Computed values

BaPd2Zn (Pmmn) by r²SCAN+SOC -> theoretical E_gap 0.0 eV
Cd3Mg3S2Te4 (Pm) by r²SCAN -> heat of formation -0.9 eV/atom
Cs6RbKAu4P4 (Cm) by PET-OMAD-S (machine-learned potential) -> heat of formation -0.5 eV/atom
MoReS4 (P-3m1), under 1.5 GPa pressure by LDA -> density of states within about 0.4 eV of the Fermi energy 0.552 states/eV per atom
Zr3Rh2PdAl3 (P-62m) by PET-OMat-S (machine-learned potential) (remark: without LO-TO splitting) -> highest phonon wavenumber at q = 0 (without LO–TO splitting) 307 cm^-1
manganic oxide (R-3) by GGA-PBEsol -> total magnetic moment per atom 1.6 μB/atom
MgYPd4SnPb (C2/m), at 5 GPa by GGA-PBEsol -> volume per atom 17 Å^3/atom
Fe5Ni6Ge (Immm) by GGA-PBEsol -> total magnetic moment per atom 1.3 μB/atom
KLuTe4 (P4/nbm) by HSE -> theoretical E_gap 0.4 eV
LiSc2BiO6 (R3), under biaxial strain of -2.25% in the (0001) plane by HSE -> theoretical minimum direct band gap 4.147 eV, harmonic mean of the directional hole effective masses 1.980 mₑ, energy difference ΔE with respect to the unstrained lattice 11.19 meV/atom, average in-plane stress (tensile positive) -6.842 GPa
H3CdSBr3 (P1), constrained to the H3CdSI3 lattice by rev-vdW-DF2 -> electron effective mass m* 0.39 mₑ
Ti3NbAl2N2 (P3m1) by GGA-PBEsol -> theoretical E_gap 0.0 eV